the gas-phase reaction Hf(NEt2)(OMe)3 → Hf(NEt2)(OMe)2 + OMe by a collision-limit estimate on ωB97M(2)//PBE0-D3(BJ) (remark: not checked against measurements) -> log10 of an upper bound on the high-pressure rate constant in s⁻¹ (200 °C) -34.9, log10 of an upper bound on the high-pressure rate constant in s⁻¹ (300 °C) -25.4, log10 of an upper bound on the high-pressure rate constant in s⁻¹ (400 °C) -18.7
adsorbate-free Cu (111) facet, O atom (in MoO2; bonded to Mo) of the adsorbed product of the step MoO2Cl* → MoO2* + Cl* (earlier: MoO2Cl2 dissociates at its bond to Cl), θ = 1.14 nm⁻² by PBEsol ΔSCF on r²SCAN+rVV10 geometries (remark: its lab check passed, but had no case like this; the product may have lower forms) -> core-level O 1s binding energy (from the Fermi level, calibrated to one measured line) 529.39 eV